{"formula": "CuCd2GaTe4(110) surface", "sg": "#121", "case": "Cd2Te2-terminated, with CuGaTe2 beneath, from the bulk band edges", "xc": "r2SCAN+rVV10", "EA [eV]": 4.27}
{"formula": "ordered Ga0.75Al0.25P(110) surface", "sg": "#215", "case": "Ga2P2-terminated, with GaAlP2 beneath, from the bulk band edges", "xc": "DFT-r2SCAN", "EA [eV]": 3.80}
{"formula": "SrCuV2O7", "sg": "Pnma", "case": "(100) surface, ending in O over O and V, from the bulk band edges", "xc": "DFT-HSE06", "EA [eV]": 6.08}
{"formula": "double perovskite barium zinc tungstate(100) surface", "case": "O-terminated, with 2 Ba beneath, from the bulk band edges", "xc": "DFT-r2SCAN", "EA [eV]": 0.66}
{"formula": "LiB13C2", "sg": "Imma", "case": "(010) surface, ending in half a plane of LiB over B, from the bulk band edges", "xc": "DFT-r2SCAN", "EA [eV]": 2.34}
{"formula": "antimony tetroxide(010) surface", "sg": "#52", "case": "terminated by a half layer of Sb, with O beneath, from the bulk band edges", "xc": "DFT-HSE06", "EA [eV]": 2.70}
{"formula": "LuTa3O9(10-1) surface", "sg": "#11", "case": "Lu-terminated, with 2 O beneath, from the bulk band edges", "xc": "DFT-HSE06", "EA [eV]": 2.24}
{"formula": "GeAs2Te4(0001) surface", "sg": "#166", "case": "Te-terminated, with As beneath, from the bulk band edges", "xc": "r2SCAN+rVV10", "EA [eV]": 4.35}
{"formula": "Co2Mn3O8", "sg": "Pmn21", "case": "(100) surface, ending in Mn (out of MnO) over O (out of MnO) and O, from the bulk band edges", "xc": "DFT-HSE06", "EA [eV]": 3.74}
{"formula": "AgBiF4", "sg": "P4/mmm", "case": "(001) surface, ending in half a plane of Ag over 2 F, from the bulk band edges", "xc": "DFT-r2SCAN", "EA [eV]": 2.53}
{"formula": "Ca2NiN2(101) surface", "sg": "#139", "case": "Ca-terminated, with N beneath, from the bulk band edges", "xc": "DFT-HSE06", "EA [eV]": 0.57}
{"formula": "Ba5CaTe6", "sg": "C2/m", "case": "(131) surface, ending in Te over Ba5CaTe4, from the bulk band edges", "xc": "DFT-HSE06", "EA [eV]": 2.48}
{"formula": "ordered BeTe0.75Se0.25(114) surface", "sg": "#115", "case": "Be4Te3Se-terminated, with Be4Te3Se beneath, from the bulk band edges", "xc": "DFT-r2SCAN", "EA [eV]": 3.19}
{"formula": "MgZn2Te3(010) surface", "sg": "#9", "case": "MgZnTe2-terminated, with ZnTe beneath, from the bulk band edges", "xc": "DFT-HSE06", "EA [eV]": 3.24}
{"formula": "BaAl2Se4", "sg": "Cccm", "case": "(001) surface, ending in half a plane of Ba over Se, from the bulk band edges", "xc": "r2SCAN+rVV10", "EA [eV]": 0.96}
{"formula": "C14H8N2O6U(101) surface", "sg": "#2", "case": "terminated by a half layer of O2H2, with 2 H beneath, from the bulk band edges", "xc": "DFT-HSE06", "EA [eV]": 3.67}
{"formula": "Ag3Sn2Ge3P6", "sg": "I-43m", "case": "(110) surface, ending in half a plane of Ag over Ag2Sn2P2, from the bulk band edges", "xc": "DFT-r2SCAN", "EA [eV]": 3.97}
{"formula": "Bi3AlO6(110) surface", "sg": "#36", "case": "O-terminated, with Bi, O and Al beneath, from the bulk band edges", "xc": "DFT-HSE06", "EA [eV]": 2.50}
{"formula": "orthorhombic bismuth tantalate(100) surface", "case": "terminated by 2 O, with TaO2 beneath, from the bulk band edges", "xc": "DFT-r2SCAN", "EA [eV]": 2.87}
{"formula": "Sr7CaPt2O12(02-21) surface", "sg": "#155", "case": "O-terminated, with Sr2O (out of Sr2O2) and O beneath, from the bulk band edges", "xc": "DFT-r2SCAN", "EA [eV]": 1.15}
{"formula": "SrMnO(BO3)", "sg": "#62", "case": "(001) slab, B-terminated, with 2 O beneath, from the bulk band edges", "xc": "r2SCAN+U", "EA [eV]": 3.22}
{"formula": "Ag2MgSnS4(112) surface", "sg": "#82", "case": "terminated by a half layer of S, with Ag2MgSn beneath, from the bulk band edges", "xc": "DFT-r2SCAN", "EA [eV]": 5.82}
{"formula": "titanium trisulfide(100) surface", "sg": "#11", "case": "S-terminated, with S and Ti beneath, from the bulk band edges", "xc": "DFT-HSE06", "EA [eV]": 4.53}
{"formula": "Sn2OF2", "sg": "C2/m", "case": "(100) surface, ending in Sn over 2 F, from the bulk band edges", "xc": "DFT-HSE06", "EA [eV]": 2.13}
{"formula": "silicon carbide(10-12) surface", "sg": "#186", "case": "C-terminated, with Si (out of SiC), C, C, a half layer of Si, Si (out of SiC), SiC (out of SiC2), C, C, 2 Si, Si (out of SiC), 2 C, C, Si, 2 Si (out of Si2C) and SiC beneath, from the bulk band edges", "experiment": "SiC (4H, P63mc): electron affinity = 3.55 eV", "xc": "DFT-HSE06", "EA [eV]": 3.61}
{"formula": "Mg5Se4S", "sg": "Immm", "case": "(001) surface, ending in half a plane of MgSe over MgSe, from the bulk band edges", "xc": "DFT-r2SCAN", "EA [eV]": 2.87}
{"formula": "Ba6ZrO8", "sg": "Fm-3m", "case": "(100) surface, ending in Ba2ZrO4 over O, from the bulk band edges", "xc": "DFT-r2SCAN", "EA [eV]": 1.00}
{"formula": "strontium yttrium niobate(10-1) surface", "sg": "#14", "case": "O-terminated, with O and O beneath, from the bulk band edges", "xc": "DFT-r2SCAN", "EA [eV]": 2.27}
{"formula": "Ca9Sn3O2(10-10) surface", "sg": "#164", "case": "terminated by 2 Ca, with CaSnO, 2 Ca and CaSnO beneath, from the bulk band edges", "xc": "DFT-r2SCAN", "EA [eV]": 3.02}
{"formula": "BiRuO5(001) surface", "sg": "#1", "case": "O-terminated, with 2 O beneath, from the bulk band edges", "xc": "DFT-HSE06", "EA [eV]": 6.79}
{"formula": "monoclinic lanthanum vanadate(102) surface", "case": "terminated by 2 O (out of LaVO4), with LaVO2 (out of LaVO4) and LaVO4 beneath, from the bulk band edges", "xc": "DFT-r2SCAN", "EA [eV]": 3.76}
{"formula": "MgVF6(101) surface", "sg": "#2", "case": "F-terminated, with 2 F beneath, from the bulk band edges", "xc": "r2SCAN+U", "EA [eV]": 6.40}